Calculated properties

ZnO (zinc oxide), defect pair of Zn-site Sn and O-site F, ground-state structure at each charge state q; r²SCAN (remark: the pair may not be bound; not checked against measurements); lowest eigenvalue of the elastic dipole tensor in charge state +3, with the Fermi level at the VBM (positive for lattice expansion) 18.4 eV; elastic dipole tensor, middle principal component, q = +3, E_F at VBM, positive if the defect expands the lattice 25.2 eV; highest principal component of the elastic dipole tensor, P_max (charge state +3, Fermi level at the valence band maximum, positive for expansion of the host) 25.2 eV
the aqueous cleavage of the Mo-O bond of MoO2(OH)-OMoO2OH (a cluster model of MoO3) by acid hydrolysis with H3O⁺, 4 further explicit waters, etchant at 1 mol/L, hydrolysis; B3LYP-D4/C-PCM (remark: this method missed its lab check; the metal has fewer neighbors than in many solids, so may react far more easily than its film; the metal may hold too few waters; ωB97M-V's barriers on metals are below measured ones; forms with a further bridge, which can be much lower, were left out); free-energy increase ΔG at 25 °C between the two states identified by ωB97M-V as setting the barrier 63.5 kJ mol⁻¹
reaction CoCp(CO)2* → CoCp(CO)* + CO* on Co/Si-terminated CoSi(100) precovered with 14.1 Si per nm², A = 1.56 nm²; rev-vdW-DF2 (remark: this method missed its lab check on clean surfaces' barriers; the surface itself rearranges; only an estimate, as no saddle converged); forward activation barrier from the adsorbed reactant 0.15 eV; apparent activation energy relative to the gas-phase reactant -1.11 eV; change in transition-state energy from the clean surface, with both energies relative to the gas 0.87 eV
bare tetragonal SrTiO3(001), SrO-ended, ordered monolayer of the phosphonic acid C12H27O3P (R-PO(OH)2 → RPO3H* + H*, R = dodecyl, H* on a surface anion); BEEF-vdW on rev-vdW-DF2 geometries (remark: this kind of calculation missed its lab check; at one density or more, protons moved, so the layer isn't quite the equation's product; at one density or more, includes a rearrangement of the surface); packing density with the lowest energy per molecule among 2.2, 3.3 and 4.95 2.20 molecules/nm²
amorphous GeO2, one N2 molecule, at one cell's bottleneck, in a ring of 8 Ge and 8 O atoms, centred 1.38 Å from the nearest atom of the undisturbed glass, closest contact N to O 2.63 Å; rev-vdW-DF2 on r2SCAN+rVV10 geometries (remark: not checked against measurements; a learned potential made the glass; bonds of the glass change); permeation activation energy E_P (maximum along the most favorable pathway through the glass, measured from the free gas) 1.50 eV; migration energy E_m (deepest site to the peak of the lowest-barrier path across the glass) 1.79 eV
cubic Ag (silver) in Fm-3m, #225, vacancy-mediated migration of Hf, replacing silver, with a silver-site vacancy as its partner; r²SCAN; QTAIM (Bader) net atomic charge of Hf at the saddle point 1.61 e; m_Hf at the TS 0 μB; defect relaxation volume in the saddle-point configuration -1.8 Å3; closest Hf-Ag contact in the saddle-point configuration 2.73 angstrom
polar orthorhombic (Pca21) Hf0.5Zr0.5O2 with Sr on 3.12% of the cation sites and compensating vacancies on 1.56% of the O sites, (111) film at +3% biaxial strain, one quasi-random Zr16Hf15SrO63 cell, uniform polarization reversal with oxygen crossing the cation planes, through Pbcm; r2SCAN+rVV10 (remark: not checked against measurements); ferroelectric switching barrier 161.3 meV per formula unit; energy of the switched state relative to the initial state, with the dopant sites unchanged -1.3 meV per formula unit; spontaneous polarization P_s (half the switched charge along c) 73.1 μC/cm²; P_s along the film normal 41.0 μC/cm²
Ge at the Σ9 symmetric tilt grain boundary with [1-10] tilt axis and (114) habit plane in fcc Rh, Γ = 1/1.23 atoms/nm²; r²SCAN (remark: only its sign was checked against measurements; the host has moments that may be an artifact; the fracture surfaces are metastable); change in ideal work of separation per segregant atom, Rice-Wang thermodynamic model, segregant at its most favourable site on either fracture surface (negative if embrittling) -1.09 eV; work of separation with solute minus that without, per area (solute at the most stable site of either fracture surface) -0.14 J m-2
orthorhombic ordered Mg0.5Zn0.5O in Pmc2_1, #26, Zn-site Rh, alloy with ordered site occupancies; HSE06; q_max (stable charge states) 2 e; minimum stable charge state 0.00 e
GaAs (gallium arsenide), Ga-site W, neutral charge state, 1 unpaired electron, defect concentration 1 × 10²⁰ cm⁻³, T = 300 K, RTA; r2SCAN + T-matrix and Boltzmann transport (remark: this method missed its lab check; leaves out scattering by the defect's spin or reorientation; rough, as the forces aren't linear in the displacement; the force constants are rough; sensitive to a small gap between the defect's levels); frequency below which phonons contribute 50% of κ_L 1.5 THz; phonon mean free path at 50% cumulative thermal conductivity 140 nm
W(110) with O chemisorbed in threefold hollow sites at θ_O = 0.5 ML, (2×1), removal of one surface atom as W(g), cell area 1.13 nm²; rev-vdW-DF2//r2SCAN+rVV10 (remark: not checked against measurements; an upper bound); removal energy of the most easily removed site found, with surface species providing any ligands 10.10 eV
pristine Ti(0001), C atom (in C4MoO4; bonded to O and Mo, and to 3 Ti of the surface; one of 3 alike) of reacted Mo(CO)6 (split into C4MoO4 (on Ti), C (on Ti), O (on Ti) and CO (on Ti)), 0.84 nm⁻² coverage; r2SCAN ΔSCF on r2SCAN+rVV10 geometries (remark: not checked against measurements; other products may be lower); C 1s core-level shift (work function of the adsorbate-free surface added) with respect to C bound to O and Mo in gaseous molybdenum hexacarbonyl -4.91 eV; initial-state part of the C 1s shift (relative to C bonded to O and Mo in gaseous hexacarbonylmolybdenum, after adding the adsorbate-free surface's work function) -1.49 eV; final-state (screening) part of the C 1s shift (relative to C bonded to O and Mo in gaseous hexacarbonylmolybdenum, after adding the adsorbate-free surface's work function) -3.42 eV
one O atom on free-standing monolayer h-BN with a four-atom hole (one N and its three neighbours) whose 6 rim atoms are replaced by O; HSE06-D3(BJ) on r2SCAN+rVV10 geometries (remark: r2SCAN+rVV10 missed the one such barrier measured; the top is that of leaving the landing site, not of the opening itself; changing places with one of the sheet's atoms may be far easier; partly strain, at r2SCAN+rVV10's lattice constant); transition-state energy for permeation relative to the free atom -0.03 eV; relative energy at the transition state for passing through the sheet (reference ½ O2) 2.65 eV; E_TS for crossing the sheet vs an adatom on the pristine sheet 1.37 eV
non-crystalline Ga-Zn oxide of metal composition Ga:Zn = 1:5, Zn atom (bonded to 5 O; 2.60 Å from the defect) at interstitial H (charge -1; as a hydroxyl; nearest metals Ga at 2.4 Å, Zn at 2.6 Å, Zn at 2.7 Å, Zn at 2.8 Å and Zn at 2.8 Å); r²SCAN (remark: not checked against measurements; a learned potential made the glass; metals trap two of the electrons, and in HSE06 such forms are almost never as stable as charge +1; includes a lasting rearrangement of the glass; without the cell's charged background, about 0.2 eV higher per unit of positive charge; with the core hole its sign may differ); initial-state Zn 1s core-level shift (CLS) from the mean Zn binding energy in the defect-free film 0.02 eV; initial-state Zn 1s core-level binding energy shift relative to the same atom in the defect-free structure -0.15 eV
amorphous phase of In-Ga-Zn-O with 3:2:1 cation stoichiometry, Ga atom (bonded to 5 O; to 4 O without the defect; 3.93 Å from the defect) at an O vacancy holding two H (charge 0; as two H on metals; the missing O was bonded to 3 In and 1 Ga; nearest metals In at 2.1 Å, Ga at 2.2 Å, In at 2.4 Å, In at 2.4 Å and Ga at 3.7 Å); LAK on r2SCAN geometries (remark: such values missed their lab check; a learned potential made the glass); quadrupole interaction constant C_Q of the ⁷¹Ga nucleus -8.0 MHz
(Na, Y)-codoped w-ZnO with Na on 4.17% and Y on 4.17% of cation sites, fully relaxed Zn44Na2Y2O48 supercell, one special quasi-random structure; HSE06 on r2SCAN+rVV10 geometries (remark: this method missed its lab check); computed bandgap (counting any defect levels) 2.65 eV
amorphous HfO2 with a surface OH density of 6.7 nm⁻², band of the bend of OH bonded to two Hf (mixed with the symmetric Hf-O stretch of OH bonded to two Hf; the 7th highest in wavenumber of 7 such; one mode per cell) at the reacting site after the step O-HfCl3* + H2O → O-HfCl2(OH)* + HCl (earlier: HfCl4 binds at O-H and loses Cl as HCl), simulation cell of 1.2 nm²; GGA-PBEsol (remark: not checked against measurements; one small patch, and a learned potential made the glass; the product may have lower forms; rough, from few k-points); total in-plane IR intensity per cell (both components added) 160 km/mol
V_S + H near the interface of amorphous HfO2 on single-layer WS2, d = 1.5 Å from interface 1 into ML WS2; r2SCAN+rVV10 (remark: one site in one model; the passivant doesn't stay bonded at the defect; its depth differs with its charge; not checked against measurements); E_b(H) at constant q = 0 (vs. free H atom, E_b > 0 means bound) 2.95 eV; E_b(H) at constant q = -1 (vs. free H atom, E_b > 0 means bound) 2.66 eV; E_b (>0 bound, free H atom reference) with E_F at the VBM of ML WS2 4.15 eV; atomic H binding energy (positive if bound), E_F at mid-gap of single-layer WS2 3.29 eV; energy to remove the bound H as a free atom, with E_F at the CBM of monolayer WS2 2.66 eV
amorphous In-Ga-Zn oxide (In:Ga:Zn = 1:4:1), O atom (bonded to 2 In and 1 Ga; to 2 In, 1 Ga and 1 Zn without the defect; 3.21 Å from the defect) at an O vacancy (charge +2; the missing O was bonded to 2 Ga and 1 Zn; nearest metals Ga at 2.2 Å, Zn at 2.5 Å, Ga at 2.9 Å, Ga at 3.0 Å and Ga at 3.2 Å); r²SCAN (remark: not checked against measurements; a learned potential made the glass; includes a lasting rearrangement of the glass; without the cell's charged background, about 0.2 eV higher per unit of positive charge; with the core hole its sign may differ); initial-state O 1s core-level shift (CLS) from the mean O binding energy in the defect-free film -0.49 eV; initial-state O 1s core-level binding energy shift relative to the same atom in the defect-free structure -0.60 eV
theta-alumina, defect pair of O-site N and Al-site Mg, charge +1, spin 1/2, on the O site with 3 Al at a mean 1.83 Å and the Al site with 6 O at a mean 1.93 Å, about C1 symmetry, nucleus: Al with 5 O at 1.87 to 1.93 Å and 1 N at 2.10 Å, 2.1 Å from the atom with the most spin; DD-PBE0 on HSE06 geometries; e²qQ/h of ²⁷Al 3.63 MHz; net spin within the atom's Voronoi cell -0.001 electrons
amorphous In-Zn oxide (In:Zn = 1:3), Zn atom (bonded to 4 O; 2.13 Å from the defect) at an O vacancy with one H 2.5 Å away (charge -1; as H on metal; the missing O was bonded to 1 In and 3 Zn; the metals nearest to the vacant site are Zn at 1.5 Å, Zn at 1.7 Å, In at 2.1 Å, Zn at 2.1 Å and Zn at 3.1 Å); r²SCAN (remark: not checked against measurements; a learned potential made the glass; it may ionize in a larger cell; metals trap two of the electrons, and in HSE06 such forms are almost never as stable as charge +1; without the cell's charged background, about 0.2 eV higher per unit of positive charge; with the core hole its sign may differ); initial-state Zn 1s core-level shift (CLS) from the mean Zn binding energy in the defect-free film 0.43 eV; initial-state Zn 1s core-level binding energy shift relative to the same atom in the defect-free structure 0.81 eV
interstitial H in amorphous In-W oxide (In:W = 5:1), Fermi level at the conduction band minimum, against ½H2; HISS (remark: a learned potential made the glass; not checked against measurements; single trapped electrons weren't searched, and may be lower in hybrids); sample-to-sample standard deviation of E_form at the most favourable site, charge state +1 0.19 eV; inter-sample SD of ΔE_f at the energetically preferred site in the -1 charge state (only the hydride included in the -1 state) 0.05 eV
the reaction Ru(CH3C(CH2)CH3)Cl3* → RuCl3* + CH3C(CH2)CH3* on Al/Ru-terminated RuAl(110); RPBE//rev-vdW-DF2 (remark: this method puts whole depositions too far uphill); energy of reaction with all species adsorbed separately -0.02 eV
thermal ALD of MoSi2 on Mo/Si-terminated tetragonal MoSi2(110) from MoCl4, then SiHCl3, then H2, doses: 10 Pa for 2 s then 100 Pa for 10 s then 100 Pa for 10 s, with 5 s purges; a mean-field microkinetic model on rev-vdW-DF2 (worse than guessing on published processes) (remark: this model missed its lab check; some by-products' volatility is assumed; no growth of MoSi2; that may be false, as this functional puts deposition too far uphill); net growth per cycle of molybdenum at a deposition temperature of 100 °C 0.0062 atoms/nm²; net growth per cycle of silicon at a deposition temperature of 100 °C 0.012 atoms/nm²
interstitial O atom in the vicinity of the SiO2/Si3N4 interface, distance to interface 1 = 3.0 Å, in a-SiO2, CN(Si) = 2 at q = 0, CN(Si) = 2 at q = -2; HSE06 (remark: one site in one model; the defect moves or rebonds away from this site); net magnetic moment (spin only) in charge state 0 0.00 μB; nearest-neighbour distance of the O atom (O–Si), q = 0 1.612 angstrom; net atomic charge on the O atom from IAO population analysis, charge state 0 -0.91 e
amorphous Ga-Zn oxide (Ga:Zn = 2:1), Zn atom (bonded to 4 O at 1.94 to 2.08 Å), defect-free, quenched sample 3; LAK on r2SCAN geometries (remark: such values missed their lab check; a learned potential made the glass); nuclear quadrupole coupling constant C_Q of ⁶⁷Zn 13.0 MHz
Mo(PF3)6* → Mo(PF3)5* + PF3* on Mo(110) with 1.7 PF3/nm² preadsorbed, A = 1.75 nm²; rev-vdW-DF2 (remark: this method missed its lab check on clean surfaces' barriers; a lower path, on which other bonds change too, may exist; only an estimate, as no saddle converged; the clean surface's value is doubtful); change in transition-state energy from the clean surface, with both energies relative to the gas 0.12 eV
SiCl2F* → SiClF* + Cl* on the Si-terminated Mo5Si3(110) surface; optB88-vdW//rev-vdW-DF2 (remark: the same calculation in rev-vdW-DF2 missed its lab check); forward activation barrier from the adsorbed reactant 0.33 eV
tetragonal Ta (tantalum) in P4_2/mnm, #136, substitutional Ni dopant, most favorable crystallographically distinct site; optB86b-vdW on r2SCAN geometries (remark: not checked against measurements); solution energy of Ni relative to bulk Ni -0.44 eV
BiSbTe3 in P2/m, vanadium (V, which isn't a vacancy) on Sb's site, an ordered alloy; r2SCAN+rVV10 with HSE06 band edges (remark: this method missed its lab check); q_max (stable charge states) 0.00 e; minimum stable charge state -1 e
reaction Pt(MeCp)(CH3)3(g) + 41/4 O2(g) → Pt(s) + 9 CO2(g) + 11/2 H2(g) + 5/2 H2O(g); RPBE//rev-vdW-DF2 (remark: this method missed its lab check, putting depositions too far uphill); ΔE_rxn (electronic) -40.96 eV; reaction Gibbs energy at 200 °C with all gaseous species at partial pressures of 1 bar -44.53 eV; reaction Gibbs energy at 300 °C with all gaseous species at partial pressures of 1 bar -45.13 eV; reaction Gibbs energy at 400 °C with all gaseous species at partial pressures of 1 bar -45.75 eV
H_i near the Si3N4/Al0.25Ga0.75N interface, both polar faces of Al0.25Ga0.75N, 2.0 Å into the amorphous Si3N4 from interface 2, the N face, (000-1), of Al0.25Ga0.75N against Si3N4, bonded to 1 N at charge +1, bonded to 1 N at charge -1; HSE06 (remark: one site in one model; shallow levels aren't counted; includes a wider rearrangement of the stack; the defect moves or rebonds away from this site; the H stays a proton, with its electrons on the stack's own atoms); stable charge state q at E_F = E_V (Al0.25Ga0.75N) 1 e; favored charge state under n-type-limit conditions, E_F = E_C of Al0.25Ga0.75N -1 e